DFT results

Cu2Hf [No. 191], (11-20) surface plane, 8.4 Å slab / r2SCAN / surface formation energy: 2.15 J m⁻²
Pt5Fe4V [No. 123], (110) surface plane, 7.6 Å slab / SevenNet-l3i5 (machine-learned potential) / surface formation energy: 2.22 J m⁻²
CaNiPN [P4/nmm], (100) surface, 7.2 Å film / PBEsol / surface formation energy: 1.42 J m⁻²
ZnYSbO [No. 129], (100) surface plane, 8.1 Å slab / BEEF-vdW (remark: doubtful: it includes the strain energy of another functional's geometry) / surface formation energy: 0.73 J m⁻²
La3GeN [No. 127], (100) surface plane, 10.5 Å slab / PET-OMat-S (machine-learned potential) / surface formation energy: 0.55 J m⁻²
TiNi [No. 11], (001) surface plane, 18.6 Å slab / HSE12s (remark: doubtful: it includes the strain energy of another functional's geometry) / surface formation energy: 1.94 J m⁻²
WCrCN [No. 156], (11-20) surface plane, 5.6 Å slab / SCAN+rVV10 (remark: doubtful: it includes the strain energy of another functional's geometry) / surface formation energy: 3.44 J m⁻²
CrTa5 [No. 12], (110) surface plane, 9.1 Å slab / MACE-MPA-0 (machine-learned potential) / surface formation energy: 2.67 J m⁻²
CoNbB2 [No. 62], (010) surface plane, 6.3 Å slab / LDA (remark: doubtful: it includes the strain energy of another functional's geometry) / surface formation energy: 3.89 J m⁻²
V3C2 [No. 63], (010) surface plane, 4.6 Å slab / r²SCAN+rVV10 / surface formation energy: 4.20 J m⁻²
In2Co [No. 70], (010) surface plane, 4.7 Å slab / r2SCAN (remark: doubtful) / surface formation energy: 0.77 J m⁻²
MgPb4Se5 [C2/m], (100) surface, 6.1 Å film / r²SCAN+SOC (remark: doubtful: it includes the strain energy of another functional's geometry) / surface formation energy: 0.34 J m⁻²
WC-type HfS [No. 187], (11-20) surface plane, 11.7 Å slab / HSE06 (remark: doubtful: it includes the strain energy of another functional's geometry) / surface formation energy: 2.09 J m⁻²
CoNb [No. 62], (001) surface plane, 5.0 Å slab / LDA (remark: doubtful: it includes the strain energy of another functional's geometry) / surface formation energy: 2.87 J m⁻²
AlNaSe2 [No. 122], (110) surface plane, 4.7 Å slab / PBEsol / surface formation energy: 0.21 J m⁻²
CuZr4Se4S4 [No. 216], (001) surface plane, 15.6 Å slab / r²SCAN+SOC (remark: doubtful: it includes the strain energy of another functional's geometry) / surface formation energy: 0.47 J m⁻²
In2AgNi2 [No. 164], (11-20) surface plane, 8.6 Å slab / PET-OMat-S (machine-learned potential) / surface formation energy: 0.89 J m⁻²
Al2ZnAu8 [No. 2], (100) surface plane, 9.0 Å slab / r²SCAN+SOC (remark: doubtful: it includes the strain energy of another functional's geometry) / surface formation energy: 0.93 J m⁻²
Ni3Cu2Ge2 [No. 166], (10-11) surface plane, 10.1 Å slab / MACE-MPA-0 (machine-learned potential) / surface formation energy: 1.51 J m⁻²
HfZrMoZn [F-43m], (110) surface, 7.0 Å film / HSEsol+SOC (remark: doubtful: it includes the strain energy of another functional's geometry) / surface formation energy: 2.15 J m⁻²
AmCl3 [No. 176], (0001) surface plane, 6.2 Å slab / r2SCAN (remark: doubtful: it includes the strain energy of another functional's geometry) / surface formation energy: 0.38 J m⁻²
InSbO3 [No. 160], (11-20) surface plane, 5.9 Å slab / r2SCAN (remark: doubtful: it includes the strain energy of another functional's geometry) / surface formation energy: 0.97 J m⁻²
Ru4VSc3 [No. 123], (110) surface plane, 8.8 Å slab / r²SCAN+SOC (remark: doubtful: it includes the strain energy of another functional's geometry) / surface formation energy: 2.18 J m⁻²
ordered Hf0.5Zr0.5Ag [No. 99], (110) surface plane, 9.7 Å slab / PBEsol / surface formation energy: 1.72 J m⁻²